We ran r2SCAN on BaPbHf2(BO3)4 (space group P-1, #2) and found that its formation energy from the elements is -2.96 eV atom⁻¹.
We ran r2SCAN on OsGeSi (space group Cmce, #64) and found that its formation energy from the elements is -0.20 eV atom⁻¹.
We ran HSEsol on Li2CaSnGeTe4 (space group Cm, #8) and found that its formation energy from the elements is -0.83 eV atom⁻¹.
We ran r2SCAN on normal spinel MgIn2S4 and found that its formation energy from the elements is -1.05 eV atom⁻¹.
When NbV2Si (space group Ama2, #40) is calculated with r2SCAN, the formation energy from the elements is -0.42 eV atom⁻¹.
We ran HSE06 on Ca2Hf5O12 (space group P1) (no spin) and found that its formation energy from the elements is -3.52 eV atom⁻¹.
We ran r2SCAN+rVV10 on PbSn2Te3 (space group Cmc21, #36) and found that its formation energy from the elements is -0.32 eV atom⁻¹.
We ran PBEsol on Ni3As (space group I4/mmm) and found that its formation energy from the elements is -0.21 eV atom⁻¹.
When ThPo7O16 (space group Fm-3m, #225) is calculated with r2SCAN, the formation energy from the elements is -1.41 eV atom⁻¹.
We ran r2SCAN+rVV10 on Bi2O2S (space group Pnnm) and found that its formation energy from the elements is -1.11 eV atom⁻¹.
We ran r2SCAN on Ba2Mg17 (space group R-3m) and found that its formation energy from the elements is -0.07 eV atom⁻¹.
When Be3P2 (space group Pmma, #51) is calculated with r2SCAN+rVV10, the formation energy from the elements is -0.26 eV atom⁻¹.